Simulation summary

Within rev-vdW-DF2, Al(CH3CH(CH2)CH3)3 adsorbed on Al/Ni-terminated NiAl(110) precovered with 1.8 acac per nm² (1.64 nm² cell, acac: acetylacetonate) (remark: this method missed its lab check on clean surfaces) is found to have an adsorption energy (negative if bound) of -1.17 eV.
Within rev-vdW-DF2, AlH3(N(CH3)3) adsorbed on Al-terminated Al3Ta(110) precovered with 17.9 Ta per nm² (slab area 1.4 × 10⁻¹⁴ cm² per cell) (remark: a bond is so stretched that an adsorbate may be little more than its pieces; an adsorbed state may be short-lived; it may split as it lands) is found to have a net Bader charge on the adsorbate of -0.59 e, a work function change on adsorption of -0.94 eV and a highest harmonic wavenumber of the adsorbate of 3051 cm-1.
A titanium atom occupying a silicon lattice site adjacent to a missing nitrogen atom (Ti_Si–v_N) in β-Si3N4 in P63/m, hexagonal (charge +3, on the N site with 3 Si at 1.73 Å, atom: Ti with 4 N at 1.85 to 2.27 Å, part of the defect) was studied in PBEsol ΔSCF on r²SCAN geometries (remark: such values missed their lab check, which had only other elements; less sure, as charge may have moved towards the hole), where its core-level Ti 2p binding-energy shift (relative to Ti on Si's site at charge 0) equals 1.75 eV.
The reaction 1/2 O2(g) → O(surface) on bare Ta(110) following oxygen adsorption, 26.1 × 10¹⁴ cm⁻² O added (periodic surface cell, 0.92 nm² in area) was studied in RPBE//r²SCAN+rVV10 (remark: r2SCAN+rVV10 missed its lab check; a rebuilt layer, which a real surface needn't reach), where its mean reaction energy (from zero up to this coverage) equals -3.90 eV and its mean reaction energy (from 19.6 per nm² up to this coverage) equals -3.60 eV.
Within r2SCAN, vacancy-compensated Ti-doped rocksalt ZnO (Ti on 4.17% and vacancies on 4.17% of all cation sites) (cell and ions relaxed to zero stress, single Zn44Ti2O48 SQS cell) (remark: not checked against measurements) is found to have a lattice constant a of 4.260 Å.
Within PBE0-D3(BJ)//ωB97X-D3(BJ) (ωB97X-V for some structures), the reactant-side complex (gas-phase oxidative addition, Ni(CO)3 + PH3 → NiH(PH2)(CO)3) (spin-zero state) (remark: not checked against measurements) is found to have an enthalpy at 298 K relative to the separated reactants of -90.1 kJ/mol.
Within RPBE on r²SCAN+rVV10 geometries, one Zr atom on free-standing monolayer 1H-WS2 with O in place of one S of the upper face (remark: the same calculation in r2SCAN+rVV10 missed its lab check) is found to have an energy relative to the free atom (at the transition state for passing through) of 1.27 eV and an energy relative to an adatom on the pristine sheet (at the transition state for passing through) of 3.03 eV.
Within r²SCAN+rVV10, a C atom (bonded to 3 H and C; one of 2 alike) of intact adsorbed acetone on surface-hydroxylated m-ZrO2(-111) (4.5 OH_br/nm²) (coverage = 0.75/nm2) (remark: a bond of the surface opens) is found to have a bond length C-H of 1.09 Å, a bond length C-C of 1.52 Å and a height above the adsorbate-free surface's top heavy atom of 2.2 Å.
Within r2SCAN, Co substituting for Si at the Σ9 (221)[1-10] symmetric tilt grain boundary of fluorite CoSi2 (solute coverage of 0.79 nm⁻²) (remark: not checked against measurements; a lower, rearranged form isn't counted) is found to have a segregation energy from the same sort of site in bulk CoSi2 (negative if bound) (most stable site) of -0.65 eV.
An ordered monolayer of the sulfonic acid C6H6O3S (R-SO3H → RSO3* + ½ H2, R = phenyl) on bare (111)-oriented silver surface (2-molecule cell, 3.97 molecules/nm²) was studied in optB88-vdW on rev-vdW-DF2 geometries (remark: this kind of calculation missed its lab check; such changes were mostly too negative; noisy by about 0.05 eV), where its change in work function on coating equals -1.10 eV.
Pca2₁ HfO2 with 6.25% Mg on cation sites, compensated by vacancies on 3.12% of O sites (polar-phase (001) in-plane lattice, ε∥ = -2%, this phase in its lowest-energy epitaxial orientation, single quasirandom Hf30Mg2O62 supercell) was studied in r²SCAN+rVV10 (remark: not checked against measurements), where its shortest edge of the pseudocubic cell equals 4.923 Å, its middle edge of the pseudocubic cell equals 5.100 Å and its longest edge of the pseudocubic cell equals 5.235 Å.
Within HSE06 at r²SCAN's lattice, a boron atom occupying a gallium lattice site adjacent to a missing gallium atom (B_Ga–v_Ga) in wurtzite GaN (charge -2, C1 symmetry, local vibrational mode: the 3rd highest of 5 found about its light atoms, in a phonon gap) (remark: its lab check passed, but had no case like this; the defect has a further local mode, which wasn't calculated) is found to have a harmonic wavenumber of 442 cm-1.
a short-circuited TiN(111)/ZrO2(001)/TiN(111) capacitor with a polar Pca2_1 film and Ti-terminated electrodes (8 cation planes thick, rock-salt TiN strained to fit the film, abrupt single-domain model, polarization counted from cubic fluorite, with 1/2 O added and 1/2 H added for each outermost cation at its top interface, polarized away from the top interface) was studied in r²SCAN+rVV10 (remark: not checked against measurements; a band edge is near the Fermi level in r2SCAN+rVV10, so carriers may spill into the film), where its out-of-plane electric field in the film (negative if it opposes the polarization) equals -3.3 MV/cm.
The reaction O-H* + (O)2Zr(NMe2)2* → (O)3Zr(NMe2)* + HNMe2 (later ligand exchange; following O-H* + Zr(NMe2)4 → O-Zr(NMe2)3* + HNMe2 and then O-H* + O-Zr(NMe2)3* → (O)2Zr(NMe2)2* + HNMe2; the grafted Zr is bonded to three O of the surface) on monoclinic HfO2(001) bearing 7.6 bridging OH per nm² (hydroxylated) (simulation box cross-sectional area: 1.06 nm2) was studied in transition-state theory on HSE06-D3(BJ)//r²SCAN+rVV10 (remark: r2SCAN+rVV10 missed its lab check on barriers; may be largely strain), where its log10 of the rate constant of crossing the barrier in s⁻¹ (100 °C) equals 4.7, its log10 of the rate constant of crossing the barrier in s⁻¹ (200 °C) equals 6.6, its log10 of the rate constant of crossing the barrier in s⁻¹ (300 °C) equals 7.8 and its log10 of the rate constant of crossing the barrier in s⁻¹ (400 °C) equals 8.7.
A substitutional copper atom (Cu_Ge) in Ge-I (at the measured lattice, charge -1, spin 1, about C3v symmetry, nucleus: Cu with 4 Ge at 2.31 to 2.35 Å, part of the defect and with the most spin) was studied in PBEsol on HSE06 geometries (remark: transition-metal guests' couplings missed their lab check; the ground state is unsure; probably depends on the cell's size; sensitive to the k-mesh; much of the isotropic part may be the PAW potential's error; rough, as it's sensitive to the k-mesh; the orbital term is left out, and may be large), where its isotropic ⁶³Cu hyperfine coupling a equals -9.06 MHz.
Within optB86b-vdW on r²SCAN geometries, a zinc atom occupying an aluminum lattice site (Zn_Al) in AuAl2 in Fm-3m, cubic (remark: not checked against measurements) is found to have a solution energy (against bulk Zn and bulk Al) of 0.43 eV.
Within r²SCAN+rVV10//rev-vdW-DF2, the elementary step CH3OH* → CH3O* + H* over Mo(321) in the presence of 1.2 adsorbed PhEt molecules per nm² (1.67 nm² cell, PhEt: ethylbenzene) (remark: not checked against measurements) is found to have a reaction energy (each species adsorbed separately) of -2.04 eV.
Within HSE06, V_O–F complex near the a-HfO2/a-SiO2 interface (a-HfO2 side of interface 1, d = 2.7 Å) (remark: one site in one model; the glass itself may hold the carrier; includes a wider rearrangement of the stack; this method missed its lab check) is found to have a transition level above valence band of amorphous HfO2 (+1/-1) of 4.79 eV.
the gas-phase reaction Si(OCH3)3(OH) + H2O → Si(OCH3)2(OH)2 + CH3OH was studied in CCSD(T)//ωB97X-D3(BJ), where its reaction enthalpy at 298 K equals 4.3 kJ/mol.
Within LAK on r²SCAN geometries, an O atom (bonded to 1 In, 1 Ga and 2 Zn; 2.83 Å from the defect) at an O vacancy holding one H (charge +1; as H on metal; the missing O was bonded to 3 In and 1 Zn; nearest metals In at 2.0 Å, Zn at 2.0 Å, In at 2.3 Å, In at 2.4 Å and Ga at 3.2 Å) in amorphous In-Ga-Zn-O (In:Ga:Zn = 2:1:1) (remark: such values missed their lab check; a learned potential made the glass) is found to have a quadrupole coupling C_Q of ¹⁷O of 3.91 MHz.
Within r²SCAN molecular dynamics, the recoil ejection of F from the surface of initially bare cubic TaN(100), then modified (added F: 5.2 per nm²) (PKA: outermost F with 1 F–Ta bond to the surface, direction: outward normal, cell: 0.77 nm², temperature: 0 K) (remark: not checked against measurements; the fragment may still share charge with the slab where its flight was stopped; r2SCAN probably overstates the slab's magnetism) is found to have a threshold recoil energy of 6.00 eV and a ratio of the threshold recoil energy to the frozen-atom removal energy of 1.00.
A gold atom occupying a silicon lattice site (Au_Si) in zincblende Si0.5Ge0.5 (an ordered alloy, charge 0, spin 1/2, about Cs symmetry, nucleus: Ge with 3 Si at 2.35 to 2.39 Å and 1 Au at 2.43 Å, 4.06 Å from the atom with the most spin) was studied in r²SCAN on HSE06 geometries (remark: not the lowest state that a search found; the ground state is unsure; sensitive to the k-mesh), where its net spin on the atom (in its Voronoi cell) equals 0.060 electrons.
Within LAK on r²SCAN geometries, a Ga atom (bonded to 4 O; 3.74 Å from the defect) at an O vacancy holding one H (charge +1; as H on metal; the missing O was bonded to 1 In, 1 Ga and 1 Zn; nearest metals Ga at 1.9 Å, In at 2.2 Å, Zn at 2.2 Å, Ga at 3.4 Å and Ga at 3.6 Å) in amorphous In-Ga-Zn-O (In:Ga:Zn = 1:4:1) (remark: such values missed their lab check; a learned potential made the glass) is found to have a quadrupole coupling C_Q of ⁷¹Ga of -11.7 MHz.
Within BEEF-vdW on rescaled rev-vdW-DF2 geometries, S diffusion toward the surface at the Si-terminated (021) face of C49-phase TiSi2 (axes a < c < b, 1.2 S atoms/nm², from its most stable site 2.37 to 4.73 Å deep to that up to 2.37 Å deep) (remark: not checked against measurements; the real surface would probably be partly covered by its own adatoms; metastable, as a structure with a displaced host atom lies over 1 eV lower) is found to have an overall barrier (without zero-point energy) of 0.99 eV.
A tungsten atom occupying an indium lattice site adjacent to a missing gallium atom (W_In–v_Ga) in InGaZnO4 in P2/m, monoclinic (cation-ordered structure, In site coordinated by 6 O, average distance 2.19 Å, total magnetic moment 1 μB for q = +1 and 0 μB for q = 0, metastable configuration for q = +1) was studied in HISS (remark: the same atoms are lower as another defect; such values missed their lab check), where its relaxation energy (charge +1, from the geometry of charge 0) equals 1.15 eV, its Huang Rhys factor (charge +1, from the geometry of charge 0) equals 51, its effective phonon energy (charge +1, along the +1/0 configuration coordinate) equals 19 meV, its relaxation energy (charge 0, from the geometry of charge +1) equals 1.43 eV, its Huang Rhys factor (charge 0, from the geometry of charge +1) equals 53 and its effective phonon energy (charge 0, along the +1/0 configuration coordinate) equals 24 meV.
Within r2SCAN, an argon interstitial defect (Ar_i) in TaC in Fm-3m, cubic (ground-state configuration, Ar substitutes on the C sublattice and kicks the C atom out, 6 C + 6 Ta nearest neighbours, C atoms displaced from ideal positions) is found to have a vibrational energy ħω of Ar in the fixed host (lowest of three modes) of 28 meV, a vibrational energy ħω of Ar in the fixed host (middle of three modes) of 30 meV and a vibrational energy ħω of Ar in the fixed host (highest of three modes) of 42 meV.
Within r²SCAN on HSE06 geometries, Mg on Al's site next to Zn on Al's site in alpha-Al2O3 in R-3c (charge -1, spin 1/2, about C1 symmetry, nucleus: Mg with 6 O at 1.93 to 2.09 Å, part of the defect, 1.98 Å from the atom with the most spin) (remark: HSE06, which gave the structure, may spread the hole too far; the sign means little, as η is near 1) is found to have a quadrupole coupling eQVzz/h of ²⁵Mg of 3.90 MHz.
Within one-shot HSE06 on r²SCAN+rVV10 orbitals and geometries, a vacuum-separated HfO2 (111) slab containing 6 cation layers and constructed from the monoclinic structure (space group P21/c) (aluminum doping in the outermost cation plane, 2 Al in place of Hf plus 1 O vacancy per 49 Å², bare surfaces) (remark: not checked against measurements; the k-mesh can miss a band edge) is found to have an ionisation energy (face near the dopants) of 8.09 eV, an ionisation energy (far face) of 7.85 eV, an electron affinity (face near the dopants) of 2.45 eV, an electron affinity (far face) of 2.20 eV and a theoretical band gap (counting any surface states) of 5.64 eV.
the gas-phase silylation YCp3 + SiH4 → Y(SiH3)Cp2 + CpH was studied in ωB97X-D3(BJ), where its Y-Si distance (new bond in the first product) equals 2.86 Å, its Y-Si Mayer bond order (new bond in the first product) equals 0.82, its Hirshfeld charge on the Y in the first product equals 0.55 e, its H-C distance (new bond in the second product) equals 1.11 Å and its H-C Mayer bond order (new bond in the second product) equals 0.92.
Within PBEsol on HSE06 geometries, Li on Ga's site next to interstitial Li in β-Ga2O3 in C2/m (charge 0, spin 1/2, on the Ga site with 4 O at a mean 1.84 Å, about C1 symmetry, nucleus: Ga with 4 O at 1.81 to 1.88 Å, 1.88 Å from the atom with the most spin) (remark: a lower, rearranged state exists; the isotropic part lacks core polarization) is found to have an isotropic ⁶⁹Ga hyperfine coupling a of -65.7 MHz and an axial ⁶⁹Ga hyperfine coupling b (A∥ = a + 2b) of 1.25 MHz.
Within r²SCAN+rVV10, a polar orthorhombic Hf0.5Zr0.5O2(111) thin film (space group Pca2_1) with iridium (111) top and bottom electrodes shorted together (6 cation planes thick, ordered alloy, fcc Ir strained to fit the film, abrupt single-domain model, polarization counted from cubic fluorite, with 1/2 F added for each outermost cation at its top interface, polarized away from the top interface) (remark: not checked against measurements) is found to have an out-of-plane zero-field polarization of the structure in the film's middle (counted from cubic fluorite) of 30.5 μC/cm², an electric displacement field in the film's middle of 30.4 μC/cm², an out-of-plane strain in the film's middle (relative to the bulk at the same in-plane lattice) of 0.0 % and a mean out-of-plane polar cation-anion offset in the bulk of 0.17 Å.
Within HSE06 (relaxed in HSE06), oxygen vacancy in amorphous mixed In–Ga oxide, metal ratio In:Ga = 3:1 (25 sampled electron trap sites, EF at the CBM) (remark: a learned potential made the glass; not checked against measurements) is found to have a share of sites whose stable charge is 0 of 12 %.